Simulation summary

Task: estimate the DFT-PBEsol result for an Ag3Mg3Pd2(10-10) slab [P-62m] (slab thickness = 12.6 Å).
Answer: surface formation energy 1.34 J m-2

Task: estimate the DFT-r2SCAN result for a monoclinic wolframite-type copper(II) tungstate(001) slab (slab thickness = 5.0 Å) (remark: not the ground state).
Answer: surface formation energy 0.77 J m-2

Task: estimate the SevenNet-l3i5 (machine-learned potential) result for a C2HfTi2(11-20) slab [R-3m] (slab thickness = 9.4 Å).
Answer: surface formation energy 2.63 J m-2

Q: What does DFT-HSE06 give for the (010) surface plane of sodium peroxide (NaO) [Immm] (slab thickness = 12.1 Å)?
A: The surface formation energy is 0.51 J m-2.

Q: What does DFT (LDA) give for a CeCoSb2(101) slab [P4/nmm] (slab thickness = 7.8 Å) (remark: doubtful: it includes the strain energy of another functional's geometry)?
A: The surface formation energy is 0.96 J m-2.

Q: What does DFT-r2SCAN give for the (10-10) surface of Sc3CoIn3Ge2 [P-62m] (18.2 Å film)?
A: The surface formation energy is 0.98 J m-2.

Q: What does PET-OMat-S (machine-learned potential) give for the (110) surface of Pd8ZnIn2 [C2/m] (11.7 Å film)?
A: The surface formation energy is 1.33 J m-2.

Q: What does SevenNet-0 (machine-learned potential) give for a TiW8(110) slab [I4/mmm] (slab thickness = 6.7 Å)?
A: The surface formation energy is 3.62 J m-2.

Q: What does PET-MAD-S 1.6 (machine-learned potential) give for the (10-11) surface of LaC8 [P6/mmm] (6.3 Å film)?
A: The surface formation energy is 0.97 J m-2.

Task: estimate the MACE-MPA-0 (machine-learned potential) result for the (100) surface of HoFe2B2 [I4/mmm] (3.6 Å film).
Answer: surface formation energy 2.08 J m-2

Task: estimate the DFT-HSE06 result for the (100) surface of Mg2IrZn2 [C2/c] (9.1 Å film) (remark: doubtful: it includes the strain energy of another functional's geometry).
Answer: surface formation energy 0.98 J m-2

Task: estimate the MEAM (force field) result for a Pd7Ti(100) slab [I4/mmm] (slab thickness = 5.8 Å).
Answer: surface formation energy 2.06 J m-2

Q: What does PET-MAD-S 1.6 (machine-learned potential) give for a BiInSe3(100) slab [Pnma] (slab thickness = 9.8 Å)?
A: The surface formation energy is 0.33 J m-2.

Q: What does r2SCAN+D3(BJ) give for the (100) surface of Hf5C4N [C2/m] (18.7 Å film) (remark: doubtful: it includes the strain energy of another functional's geometry)?
A: The surface formation energy is 4.59 J m-2.

Q: What does DFT-HSE06 give for the (110) surface of In8Se [I4/mmm] (16.0 Å film) (remark: doubtful: it includes the strain energy of another functional's geometry)?
A: The surface formation energy is 0.27 J m-2.

Task: estimate the DFT-HSE06 result for a HfMoN4Ti2(11-20) slab [P-3m1] (slab thickness = 4.4 Å) (remark: doubtful: it includes the strain energy of another functional's geometry).
Answer: surface formation energy 2.61 J m-2